{"formula": "HfNbS4", "case": "sheet, -1% in-plane biaxial strain", "xc": "PBEsol", "average nearest-neighbor distance [Å]": 2.471, "thickness between the outermost atoms [Å]": 3.044, "minimum distance from Nb to its nearest neighbors [Å]": 2.461, "longest Nb–neighbour distance in the first coordination sphere [Å]": 2.470}
{"formula": "VNb2CN2", "sg": "P-6m2, no. 187", "case": "lattice fixed to that of TaNb2CN2", "xc": "r²SCAN", "average nearest-neighbor distance [Å]": 2.212, "mean V-site bond distance (CN = 6) [Å]": 2.164}
{"formula": "TiPt2S2Se4", "case": "sheet, ε = +2% along the shortest lattice translation, zero transverse strain", "xc": "r²SCAN", "average nearest-neighbor distance [Å]": 2.447, "thickness between the outermost atoms [Å]": 3.095, "minimum distance from Se to its nearest neighbors [Å]": 2.474, "longest Se–neighbour distance in the first coordination sphere [Å]": 2.650}
{"formula": "ordered W0.25Mo0.75S2", "sg": "P-6m2, no. 187", "case": "lattice fixed to that of WMo3Se8", "xc": "rev-vdW-DF2", "average nearest-neighbor distance [Å]": 2.446, "mean S-site bond distance (CN = 3) [Å]": 2.446}
{"formula": "ordered HfNiGe0.5Si1.5", "sg": "Pm, no. 6", "case": "under uniaxial strain of +2% in the [100] direction, other dimensions fixed", "xc": "PBE", "average nearest-neighbor distance [Å]": 2.448, "minimum distance from Si to its nearest neighbors [Å]": 2.311, "longest Si–neighbour distance in the first coordination sphere [Å]": 2.379}
{"formula": "MnBiSbSe4", "case": "sheet", "xc": "PBEsol", "average nearest-neighbor distance [Å]": 2.743, "thickness between the outermost atoms [Å]": 9.926, "unit-cell parameter a [Å]": 3.982, "mean first-shell distance at the Se site [Å]": 2.791}
{"formula": "Ta4GeC3", "sg": "P-43m, no. 215", "case": "lattice fixed to that of Ti4GeC3", "xc": "PBE", "average nearest-neighbor distance [Å]": 2.122, "mean Ta-site bond distance (CN = 3) [Å]": 2.070}
{"formula": "Mg2H2GeO5", "sg": "Imm2, no. 44", "case": "shear strain of +1.5% between the [010] and [001] directions", "xc": "PBEsol", "average nearest-neighbor distance [Å]": 1.523, "minimum distance from Ge to its nearest neighbors [Å]": 1.742, "longest Ge–neighbour distance in the first coordination sphere [Å]": 1.788}